Calculated properties

Within r2SCAN+rVV10, bis(tert-butylimido)bis(dimethylamido)molybdenum adsorbed on a full inhibitor layer of (dimethylamino)trimethylsilane (bound by SiMe3(NMe2) → SiC5H14N* + ½ H2; 2.0 per nm²) on clean W(110) (1.48 nm² of surface per supercell) is found to have a shortest intermolecular H···H contact (molecule to inhibitor) of 2.14 Å, a height of the precursor's Mo relative to the undisturbed layer's topmost non-H atom of 3.2 Å and a net Bader charge of the adsorbed molecule of 0.00 e.